Calculated properties

otherwise hydrogen-covered silicon (001)-(2×1) surface, reaction BH2* + H* → BH* + H2(g) (elimination from an adsorbed fragment; the group's H leaves with the other site's H) at the two atoms of one dimer (Ge-BH2 and Ge-H), 2.36 nm² supercell
functional: transition-state theory on rev-vdW-DF2//r2SCAN+rVV10
remark: not checked against measurements; other bonds change too; the surface rearranged as it relaxed
log10 kIS→TS (k in s⁻¹, IS = start of the path) at 400 °C: 3.9
log10 kIS→TS (k in s⁻¹, IS = start of the path) at 600 °C: 6.5
log10 kIS→TS (k in s⁻¹, IS = start of the path) at 800 °C: 8.0
log10 kIS→TS (k in s⁻¹, IS = start of the path) at 1000 °C: 9.1

gaseous SnFCl⁺, doublet, cation of: chlorofluorotin
functional: ωB97X-D3(BJ)
ω_harm (mode 1 of 3, numbered by increasing wavenumber): 119 1/cm
ω_harm (mode 2 of 3, numbered by increasing wavenumber): 385 1/cm
ω_harm (mode 3 of 3, numbered by increasing wavenumber): 676 1/cm

the reaction cyclo[C(CH2CH3)(SiI3)CHCHCHCH]* → cyclo[C(CH2CH3)(SiI2)CHCHCHCH]* + I* on Ni/Si-terminated NiSi(111)
functional: RPBE//rev-vdW-DF2
remark: not checked against measurements
ΔEr (each adsorbed species calculated separately): -1.34 eV

monoclinic HfO2 in P21/c, H-H pair (H(i)–H(i)), total magnetic moment 1 μB for q = -1 and 0 μB for q = -2, metastable configuration at q = -1
functional: HISS + one-dimensional multiphonon theory with HSE06 coupling
remark: one charge is never the lowest (negative U); it has rearranged away from the named sites; the pair isn't bound at some charges; depends on where the coupling is taken; such values missed their lab check badly, and real capture can be far faster
electron capture cross-section σn at 300 K via direct multiphonon emission, defect charge q = -1 before capture: 2.3e-21 cm²

Ru(tmm)(CO)3 adsorbed on Ru(0001) precovered with 1.9 tmm per nm², 1.59 nm² cell, tmm: trimethylenemethane
functional: rev-vdW-DF2
remark: this method missed its lab check on clean surfaces; an adsorbed state may be short-lived
change in adsorption energy relative to the clean surface (positive = weaker binding): 0.20 eV

CH3C adlayer on the Rh(111) surface, supercell area of 1.01 nm²
functional: rev-vdW-DF2
work function for an areal density of 6.0 adsorbates per nm²: 3.76 eV
average QTAIM (Bader) charge per adsorbate at 6.0 nm⁻²: -0.23 e
work function for an areal density of 7.0 adsorbates per nm²: 3.63 eV
average QTAIM (Bader) charge per adsorbate at 7.0 nm⁻²: -0.24 e
work function for an areal density of 7.9 adsorbates per nm²: 3.47 eV
average QTAIM (Bader) charge per adsorbate at 7.9 nm⁻²: -0.24 e

transfer of one I atom from SiI3N(C(CH3)(NCH(CH3)2))(CH(CH3)2)* to the Si-terminated CoSi2(111) surface, leaving SiI2N(C(CH3)(NCH(CH3)2))(CH(CH3)2)*
functional: optB88-vdW//rev-vdW-DF2
remark: the same calculation in rev-vdW-DF2 missed its lab check; a lower, chelated state may have been missed
activation energy (Ea) relative to the adsorbed reactant state: 0.36 eV

RuAl in Pm-3m, Mn substituting for Ru (Mn(Ru))
functional: RPBE
remark: not checked against measurements
formation energy above that of the most favorable Mn site, at the Ru-rich extreme where the formation energy of a native defect falls to zero: 1.33 eV
formation energy above that of the most favorable Mn site, at the Al-rich extreme where the formation energy of a native defect falls to zero: 0.00 eV
formation energy above that of the most favorable Mn site, for chemical potentials at the middle of their allowed range: 0.29 eV

an isolated pair of neutral Ne and Zn atoms, lowest electronic state found, relative to the separate atoms
functional: scalar-relativistic LDA
remark: not checked against measurements
V(r = 1.6 Å): 3.008 eV
V(r = 1.8 Å): 1.408 eV
V(r = 2 Å): 0.673 eV
V(r = 2.2 Å): 0.310 eV
V(r = 2.4 Å): 0.126 eV
V(r = 2.6 Å): 0.035 eV

oxygen vacancy (V_O) in amorphous indium gallium zinc oxide with In:Ga:Zn = 10:1:1, number of atoms: 177, sample index: 3
functional: DD-PBE0
remark: a learned potential made the glass; not checked against measurements; corrected for the glass's own relaxation
EC − ε(+2/0) with each charge state at its lowest-energy site: -0.46 eV

a-In–Ga–Zn–O with cation ratio In:Ga:Zn = 1:3:2, In atom (neighbours O at 2.06, 2.09, 2.22, 2.36 and 2.42 Å; nearest metal Zn at 2.93 Å; 2.07 Å from the defect) with the most spin in its sphere at an O vacancy (charge +1; the missing O was bonded to 2 In, 1 Ga and 1 Zn; nearest metals In at 2.1 Å, Zn at 2.2 Å, In at 2.4 Å, Ga at 3.0 Å and Zn at 3.1 Å)
functional: HSE06 on r2SCAN geometries
remark: not checked against measurements; a learned potential made the glass; this method's Ga and In couplings were 30 to 70% too small in two measured radicals; the isotropic part lacks core polarization; this form is never the stable one in HSE06
isotropic ¹¹⁵In HFCC: 2631 MHz
¹¹⁵In hyperfine interaction along the principal axis of weakest coupling: 2572 MHz
¹¹⁵In hyperfine coupling tensor principal component (intermediate in magnitude): 2575 MHz
¹¹⁵In hyperfine interaction along the principal axis of strongest coupling: 2747 MHz

gaseous MnCl3
functional: PBE0-D3(BJ)
molecular dipole moment: 0.61 D
HOMO level: -8.87 eV
computed ΔE_HOMO-LUMO: 3.20 eV
zero point energy: 9.5 kJ mol⁻¹
molar entropy under standard conditions of pressure, 298 K: 350 J/(mol K)
harmonic ν̃ of the most intense IR band: 497 1/cm

Lu6MoSb2 in P-62m, r2SCAN lattice parameters and atomic positions
functional: HSE06 + Boltzmann transport with a constant mean free path
remark: the same calculation in r2SCAN missed its lab check; without dispersion, so weakly bound layers or chains may lie too far apart; a component's sign depends on the scattering that is assumed; so anisotropic that a polycrystal's value can lie far from the mean
ordinary Hall effect (OHE) coefficient in a weak a-axis magnetic field at 295 K (negative for electrons): -94.3 ×10⁻¹⁰ m³/C
weak-field ordinary Hall constant at 295 K for a c-axis field (positive if hole-like): 45.9 ×10⁻¹⁰ m³/C
ordinary RH at 295 K (low-field limit, directional average, negative if electron-like): -47.6 ×10⁻¹⁰ m³/C

amorphous InGaZnO4 bearing 6.9 OH groups per square nanometer, C atom (bonded to 3 H and C) of intact adsorbed acetic acid, 0.86 nm⁻² coverage
functional: HSE06 ΔSCF on r2SCAN+rVV10 geometries
remark: its lab check passed, but had no case like this; one small patch, and a learned potential made the glass; the surface is metastable, as it has a lower form
C 1s core-level binding energy (CLBE, from the surface's pre-adsorption vacuum level, aligned to one measured peak): 290.67 eV

Si(100)-(2×1):H with one H per dimer atom, inhibitor layer of butylphosphonic acid (bound by BuPO3H2 + H* → PC4H10O3* + H2), surface cell area 1.18 nm²
functional: r2SCAN+rVV10
remark: this method missed its lab check on layers' densities and losses; this layer may not form
ΔE per molecule added, θ = 5.1 → 5.9 nm⁻²: 1.03 eV

amorphous In-Ga-Zn oxide (In:Ga:Zn = 2:1:1), In atom (neighbours O at 2.13, 2.16, 2.22, 2.24, 2.25, 2.28 and 2.45 Å; nearest metal Ga at 3.00 Å; 3.58 Å from the defect) at an O vacancy holding one H (charge 0; as H on metal; the missing O was bonded to 3 In and 1 Ga; nearest metals In at 1.8 Å, In at 2.4 Å, Ga at 2.5 Å, In at 3.5 Å and In at 3.6 Å)
functional: DFT (r2SCAN)
remark: not checked against measurements; a learned potential made the glass; this method's Ga and In couplings were 30 to 70% too small in two measured radicals; the isotropic part lacks core polarization; this form is never the stable one in HSE06
isotropic ¹¹⁵In HFCC: 80.0 MHz
¹¹⁵In hyperfine interaction along the principal axis of weakest coupling: 76.2 MHz
¹¹⁵In hyperfine coupling tensor principal component (intermediate in magnitude): 76.9 MHz
¹¹⁵In hyperfine interaction along the principal axis of strongest coupling: 86.7 MHz

silicon dangling bond with three silicon back bonds near the interface of HfO2 on SiO2/Si(001), 0.4 Å into the Si from interface 1, the upper (001) face of Si against SiO2, total charge +1, reaction: Si-H + H on an anion → bare Si + H2
functional: DFT (r2SCAN)
remark: one path at one site in one model; the products have a lower arrangement; the same calculation in HSE06 missed its lab check
energy of the reaction end point, taking the isolated charge-neutral dangling bond plus H2(g) plus a hole at the silicon VBM as zero: 0.14 eV

InSb-I, Zr substituting for In (Zr(In))
functional: hybrid DFT (HSE06)
remark: this method missed its lab check
maximum stable charge state, q_max: 1 e
lower limit of the stable charge states: 0.00 e

the gas-phase dissociative electron attachment e⁻ + Ru(OH)3 → Ru(OH)2⁻ + OH
functional: B2GP-PLYP-D3(BJ)//ωB97X-D3(BJ)
remark: not checked against measurements
reaction threshold energy from thermochemistry at 0 K: 1.46 eV

aqueous cleavage of the As-O bond of As(OH)2-OAs(OH)2 (a cluster model of the native oxide of a III-V compound of As) by water, +3 explicit H2O, pure H2O, associative
functional: ωB97M-V/SMD//B3LYP-D4
remark: this method missed its lab check
gas-phase ΔEel part of the activation Gibbs energy at 25 °C: 33.0 kJ mol⁻¹
ΔΔG‡_solv (continuum model, 25 °C): 6.5 kJ mol⁻¹
ZPE correction to the activation free energy at 25 °C: 3.8 kJ mol⁻¹
thermal enthalpy term in the activation free energy at 25 °C: 3.0 kJ mol⁻¹
−TΔS contribution to ΔG‡ at 25 °C: 36.7 kJ mol⁻¹

the gas-phase protolysis Al(CH3CH(CH3)O)(CH3)2 + HCl → Al(CH3CH(CH3)O)(CH3)Cl + CH4
functional: ωB97M-V//ωB97X-D3(BJ)
H(products) − H(reactants) at 298 K: -167.1 kJ mol⁻¹
ΔrG(100 °C, 1 bar): -156.4 kJ mol⁻¹
ΔrG(200 °C, 1 bar): -153.6 kJ mol⁻¹
ΔrG(300 °C, 1 bar): -150.7 kJ mol⁻¹
ΔrG(400 °C, 1 bar): -147.6 kJ mol⁻¹

[NbO(O2)(OH)3(H2O)]2− in water, distorted pentagonal bipyramidal, singlet, ligand bound by 2 O; ligand, in any protonation state: peroxide
functional: B3LYP-D4/C-PCM with no outer waters
r(O–H) for the most positive H: 0.970 Å
zero point energy EZP: 186.0 kJ mol⁻¹
coordination number of Nb: 7

SrAu3Al2 in Pnma, r2SCAN-relaxed structure, b < c < a
functional: r2SCAN + SOC + Boltzmann transport with a constant relaxation time
remark: the same calculation in r2SCAN missed its lab check on Hall coefficients for a constant mean free path; a component's sign depends on the scattering that is assumed
ordinary Hall effect (OHE) coefficient in a weak a-axis magnetic field at 295 K (negative for electrons): 0.169 ×10⁻¹⁰ m³/C
weak-field ordinary Hall coefficient at 295 K with the magnetic field along the b axis: -6.74 ×10⁻¹⁰ m³/C
weak-field ordinary Hall constant at 295 K for a c-axis field (positive if hole-like): -10.7 ×10⁻¹⁰ m³/C
ordinary RH at 295 K (low-field limit, directional average, negative if electron-like): -5.76 ×10⁻¹⁰ m³/C

gaseous CF2Br, name: bromodifluoromethyl radical
functional: ωB97M-V without VV10//ωB97X-D3(BJ)
electric dipole moment: 0.50 D